First-principles data

[DFT-PBEsol] ZrAl3 (space group I4/mmm), N atoms randomly occupying interstitial sites, D0₂₃-type, 5.8 for every 100 host lattice sites (remark: the interstitials may not be on their most stable site): smallest nearest-neighbour separation between nitrogen atoms = 2.77 Å, minimum N–Zr nearest-neighbor distance = 2.16 Å, minimum N–Al nearest-neighbor distance = 1.95 Å, smallest nearest-neighbour separation between zirconium atoms = 3.94 Å, minimum Zr–Al nearest-neighbor distance = 2.79 Å, smallest nearest-neighbour separation between aluminum atoms = 2.74 Å
[DFT-PBEsol] amorphous-phase Ru45Si30N25, melt-quench model (remark: its elements have begun to separate, so it may depend on the cell's size; not fully relaxed; a learned potential made the glass): min. N–N NN distance = 2.38 Å, shortest N–Si nearest-neighbor distance = 1.68 Å, shortest N–Ru nearest-neighbor distance = 1.84 Å, min. Si–Si NN distance = 2.44 Å, shortest Si–Ru nearest-neighbor distance = 2.25 Å, min. Ru–Ru NN distance = 2.46 Å
[DFT-PBEsol] amorphous-phase Ru45Al30N25, melt-quench model (remark: its elements have begun to separate, so it may depend on the cell's size; not fully relaxed; a learned potential made the glass): min. N–N NN distance = 2.58 Å, shortest N–Al nearest-neighbor distance = 1.80 Å, shortest N–Ru nearest-neighbor distance = 1.90 Å, min. Al–Al NN distance = 2.47 Å, shortest Al–Ru nearest-neighbor distance = 2.37 Å, min. Ru–Ru NN distance = 2.34 Å